Simulation summary

| crystal | symmetry | case | functional | remark | result |
|---|---|---|---|---|---|
| Al$_{0.25}$Ga$_{0.75}$As grown pseudomorphically on GaAs(001) | - | As atom (bonded to 1 Al at 2.43 Å and 3 Ga at 2.45 to 2.46 Å; 4.0 Å from the defect's centre; 4.9 Å into the Al0.25Ga0.75As from the interface) at Ga on As's site (charge 0; spin moment 2 μB; 4.9 Å into the Al0.25Ga0.75As from the interface) in a stack | PBEsol ΔSCF on HSE06 geometries | atoms' shifts narrowly missed their lab check; one small model of the interface; the alloy is an ordered stand-in; the mean of any spin-split line | XPS binding-energy shift of As 3d from the same atom's defect-free value -0.18 eV |
| polar Pca2₁ phase of Hf$_{0.5}$Zr$_{0.5}$O$_{2}$ with 12.5 cat.% Sc and compensating vacancies on 3.12% of O sites | - | Hf$_{14}$Zr$_{14}$Sc$_{4}$O$_{62}$ SQS supercell, one configuration, matched to the polar phase's (001) plane at -2% biaxial strain, own lowest-energy orientation | r2SCAN | not checked against measurements; the polar phase is strongly distorted | relative energy with respect to the ferroelectric Pca2_1 film -23.7 meV per formula unit |
| a layer of atomic O on the Si-terminated hexagonal MoSi2(10-11) surface | - | 5.6 O atoms/nm² | r²SCAN+rVV10 on rescaled rev-vdW-DF2 geometries | the same calculation in rev-vdW-DF2 missed its lab check on pure metals | mean E$_{ads}$ per O from H$_{2}$O(g) with release of H$_{2}$(g), negative for exothermic adsorption -1.31 eV |
| a-InGaZnO (In:Ga:Zn = 5:1:6) | - | interstitial H (charge 0; as H on metal; nearest metals Zn at 1.7 Å, Zn at 1.7 Å, In at 3.0 Å, Ga at 3.3 Å and Zn at 3.7 Å) | HSE06 | not checked against measurements; a learned potential made the glass; the structure isn't a minimum in HSE06 | energy above the mean of the adjacent charge states, positive if this form is never stable, only the hydride counted at -1 2.15 eV |
| amorphous In-Zn oxide (In:Zn = 1:3) | - | O atom (bonded to 1 In and 3 Zn; 3.03 Å from the defect) at interstitial H (charge -1; as H on metal; nearest metals Zn at 1.6 Å, Zn at 2.4 Å, Zn at 2.4 Å, Zn at 2.7 Å and Zn at 3.2 Å) | r2SCAN | not checked against measurements; a learned potential made the glass; usually not the lowest form at this charge; includes a lasting rearrangement of the glass; without the cell's charged background, about 0.2 eV higher per unit of positive charge; with the core hole its sign may differ | O 1s XPS binding energy shift (initial-state approximation) referenced to the mean of all O sites in the defect-free film 0.33 eV; initial-state O 1s core-level binding energy shift relative to the same atom in the defect-free structure -0.16 eV |
| F dopant at the O site of amorphous In-Zn-O with cation ratio In:Zn = 1:2 | - | site-averaged value | HISS + transition-state theory with r²SCAN prefactors | a learned potential made the glass; not checked against measurements; a lower hop is often missed; one hop doesn't show how mobile it is | log10 ν for the lowest-barrier F move to another site, ν in s⁻¹, q = +1, at 100 °C -3.8; log10 ν for the lowest-barrier F move to another site, ν in s⁻¹, q = +1, at 250 °C 1.1; log10 ν for the lowest-barrier F move to another site, ν in s⁻¹, q = +1, at 400 °C 3.8 |
| Hf$_{0.5}$Zr$_{0.5}$O$_{2}$ + 12.5 at.% Y (cation basis), orthorhombic Pbca, antipolar, with 3.12% of O sites empty to balance the dopant charge | - | Hf$_{14}$Zr$_{14}$Y$_{4}$O$_{62}$ SQS supercell, one configuration, matched to the polar phase's (001) plane at 0% biaxial strain, own lowest-energy orientation | PBEsol | not checked against measurements | smallest pseudocubic lattice constant 5.073 Å; b$_{pc}$ (a$_{pc}$ ≤ b$_{pc}$ ≤ c$_{pc}$) 5.113 Å; longest pseudocubic lattice parameter 5.245 Å |
| baddeleyite (O$_{2}$Zr) | - | Ge$_{Zr}$-Ge$_{Zr}$, charge +1, spin 1/2, about Ci symmetry, nucleus: O with 3 Zr at 2.09 to 2.19 Å, 2.5 Å from the atom with the most spin, mean of 2 alike | HSE06 | - | ¹⁷O hyperfine coupling (A$_{xx}$ + A$_{yy}$ + A$_{zz}$)/3 -5.05 MHz; uniaxial hyperfine constant b of the oxygen-17 nucleus (A∥ = a + 2b) -2.79 MHz; ¹⁷O C$_{Q}$ -1.23 MHz; EFG asymmetry parameter η 0.31; site spin magnetisation (Voronoi-cell integration) 0.014 electrons; N$_{s}$↑ − N$_{s}$↓ in the atom's PAW sphere 0.001 electrons |
| HfZrO4 | Pc | Sc on Hf's site next to interstitial H, polar orthorhombic phase, Hf and Zr in alternate (001) planes, charge -1, spin 1/2, about C1 symmetry, nucleus: Zr with 7 O at 2.04 to 2.29 Å, 3.55 Å from the atom with the most spin | DD-PBE0 on HSE06 geometries | this charge is never the stable one | site spin magnetisation (Voronoi-cell integration) 0.008 electrons |
| gas-phase reaction SnClF + HF → SnF$_{2}$ + HCl | - | - | r²SCAN-D4//ωB97X-D3(BJ) | the same calculation in ωB97M-V missed its lab check on activation energies; the saddle lies below the separated products | enthalpic barrier at 298 K from infinitely separated reactants along the singlet reaction path -25.1 kJ/mol |
| α-quartz O$_{2}$Si | P3$_{2}$21, No. 154 | Zr$_{Si}$-B$_{Si}$, most stable configuration of each charge state | HSE06 | not checked against measurements | relaxation volume ΔV$_{rel}$ of the 0 charge state 7.6 Å³ |
| interstitial O near the interface of orthorhombic HfO2(100) on amorphous SiO2 | - | 0.1 Å into the orthorhombic HfO2 from interface 1, bonded to 4 Hf at charge +1, bonded to 3 Hf at charge -2 | HISS | one site in one model; a metastable level in HSE06; its depth differs with its charge; the same calculation in HSE06 missed its lab check | Fermi energy, from the orthorhombic HfO$_{2}$ VBM, at which charge states -1 and -2 are equally stable 2.39 eV |
| aqueous In-O scission with H$_{3}$PO$_{4}$ as the etching species (InF$_{2}$(H$_{2}$O)-OIn(OH)$_{2}$(H$_{2}$O) cluster for In$_{2}$O$_{3}$) | - | 3 extra explicit H2O, [etchant] = 1 M, incoming ligand coordinates to the metal first | ωB97M-V/SMD//B3LYP-D4 | this method missed its lab check; the metal has fewer neighbors than in many solids, so may react far more easily than its film; the metal may hold too few waters; ωB97M-V's barriers on metals are below measured ones; forms with a further bridge, which can be much lower, were left out | in vacuo electronic energy contribution to the free energy of activation at 25 °C 1.7 kJ/mol; continuum solvation component of the Gibbs free energy barrier at 25 °C 33.8 kJ/mol; ZPE part of the Gibbs barrier (25 °C) -6.6 kJ/mol; thermal correction to ΔH‡ at 25 °C (ZPE not included) -4.4 kJ/mol; entropic contribution (−TΔS‡) to the Gibbs free energy of activation at 25 °C 9.0 kJ/mol |
| amorphous ZrO$_{2}$ film on amorphous Al$_{2}$O$_{3}$ | - | Zr atom (bonded to 6 O at 2.00 to 2.40 Å and 1 Al at 3.20 Å; 2.0 Å from the defect's centre; 0.4 Å into the amorphous ZrO2 from the interface) at an O vacancy (charge +1; spin moment 1 μB; 0.5 Å into the amorphous Al2O3 from the interface) in a stack | HSE06 ΔSCF | atoms' shifts narrowly missed their lab check; one small model of the interface; the mean of any spin-split line | XPS binding-energy shift of Zr 3d from the same atom's defect-free value -0.39 eV |
| O vacancy near the amorphous La$_{2}$O$_{3}$/amorphous HfO$_{2}$ interface | - | 1.2 Å deep in a-HfO$_{2}$ from interface 2, bonded to 3 Hf and 1 La, for E$_{F}$ at the valence band edge of a-La$_{2}$O$_{3}$ and O$_{2}$ molecules as the reservoir | HSE06 | one site in one model; not checked against measurements | formation energy of the +1 charge state 2.40 eV; formation energy of the 0 charge state 6.26 eV |
| MgZnO2 | Pmc21 | Ca on Mg's site, an ordered alloy | DD-RSH-CAM | a further charge may be stable | highest stable charge state 1 e; lowest stable charge state 0.00 e |
| HfN | Fm$\bar{3}$m, No. 225 | isolated [100] wire in vacuum, 0.76 nm in diameter,, wire stoichiometry Hf$_{9}$N$_{9}$, 18 atoms in the 1D unit cell, temperature 300 K, axial current flow | PBEsol + non-self-consistent spin-orbit coupling on rescaled r²SCAN geometries | not checked against measurements | G$_{ball}$ (ΔE$_{F}$ = -0.2 eV) 5.09 G₀; G$_{ball}$ (ΔE$_{F}$ = -0.1 eV) 5.87 G₀; G$_{ball}$ (ΔE$_{F}$ = +0.1 eV) 7.44 G₀; G$_{ball}$ (ΔE$_{F}$ = +0.2 eV) 8.98 G₀ |
| amorphous In-Ga-Zn oxide (In:Ga:Zn = 1:3:2) | - | O atom (bonded to 2 In, 1 Ga and 1 Zn; to 2 In and 1 Ga without the defect; 3.34 Å from the defect) at an O vacancy (charge 0; the missing O was bonded to 1 In and 2 Ga; nearest metals Ga at 1.6 Å, Ga at 1.8 Å, In at 2.5 Å, Ga at 3.0 Å and Zn at 3.2 Å) | r2SCAN | not checked against measurements; a learned potential made the glass; with the core hole its sign may differ | O 1s XPS binding energy shift (initial-state approximation) referenced to the mean of all O sites in the defect-free film -0.02 eV; initial-state O 1s core-level binding energy shift relative to the same atom in the defect-free structure 0.17 eV |
| H-terminated Ge(111) with one H per top-layer Ge atom | - | etch step I2(g) → I (on its neighbour I) + I (on the site's own Ge), with the surface's Ge-I parted (the first reaction of I2 near the Ge-Ge back bond of (*Ge)GeI3; once the site has reacted with 2 HI), lateral cell area of 1.25 nm² | transition-state theory on r²SCAN+rVV10 | this method missed its lab check on barriers; another bond may react more easily | log10 of the reaction rate per free site (s⁻¹) from the gas at 1 Torr and 25 °C -2.4; log10 of the reaction rate per free site (s⁻¹) from the gas at 1 Torr and 250 °C -0.2; log10 of the reaction rate per free site (s⁻¹) from the gas at 1 Torr and 600 °C 1.1; log10 of the unimolecular rate constant in s⁻¹ at 25 °C, adsorbed state to transition state -2.3; log10 of the unimolecular rate constant in s⁻¹ at 250 °C, adsorbed state to transition state 4.3; log10 of the unimolecular rate constant in s⁻¹ at 600 °C, adsorbed state to transition state 7.8 |
| a-SiC:H with 42 at.% H (modeled as Si$_{40}$C$_{44}$H$_{60}$) | - | reaction Si-H + HBr → Si-Br + H2 of one molecule with one Si-H bond, typical-bond average, N = 3 | r²SCAN+rVV10 | this method missed its lab check on reaction energies; the glass is a bond-switching model; at some sites it includes a lasting rearrangement of the glass | E(reacted glass) + E(gas-phase by-product) − E(pristine glass) − E(gas-phase reactant) -0.14 eV |
| Al(C$_{2}$H$_{5}$)$_{3}$(ads) → Al(C$_{2}$H$_{5}$)$_{2}$(ads) + C$_{2}$H$_{5}$(ads) on the Al-terminated (110) surface of Al$_{3}$Ti at a C$_{2}$H$_{5}$ precoverage of 5.0 nm⁻² | - | simulation cell of 1.4 nm² in the surface plane | RPBE//rev-vdW-DF2 | it may split as it lands; the layer rearranges into a higher form than its reference, and a lower one may exist; further bonds break past the saddle; the reactant is unbound in this method, so this means little | reaction barrier measured from the adsorbed reactant 3.40 eV |
| diamond cubic Si | Fd-3m | In on Si's site next to Te on Si's site, charge 0, spin 1/2, about C3v symmetry, nucleus: Si with 4 Si at 2.35 to 2.36 Å, 5.77 Å from the atom with the most spin, mean of 6 alike | DD-PBE0 on HSE06 geometries | the cell is far too small for this state; the isotropic part lacks core polarization | ²⁹Si a$_{iso}$ -21.5 MHz; ²⁹Si anisotropic hyperfine parameter b (with A∥ = a + 2b) -0.34 MHz |
| rutile O$_{2}$Sn | P4$_{2}$/mnm, No. 136 | Sb$_{Sn}$-In$_{Sn}$, charge +1, spin 1/2, about Cs symmetry, nucleus: Sn with 6 O at 2.01 to 2.17 Å, 2.17 Å from the atom with the most spin | PBEsol on HSE06 geometries | the isotropic part lacks core polarization | ¹¹⁹Sn isotropic hyperfine parameter 126 MHz; ¹¹⁹Sn dipolar hyperfine coupling T (A∥ = a$_{iso}$ + 2T) 3.12 MHz |
| single Co adatom on the Ru(0001) surface alloy with 25 at.% Ge in the outermost layer | - | - | transition-state theory on r²SCAN+rVV10 with PBEsol's prefactor | not checked against measurements; the slab's magnetism may be an artefact; the added element's arrangement is assumed | surface-diffusion hop rate per path, lowest-barrier direction, 25 °C 2.2e+07 s⁻¹; surface-diffusion hop rate per path, lowest-barrier direction, 100 °C 2.4e+08 s⁻¹; surface-diffusion hop rate per path, lowest-barrier direction, 250 °C 3.7e+09 s⁻¹; surface-diffusion hop rate per path, lowest-barrier direction, 400 °C 1.7e+10 s⁻¹ |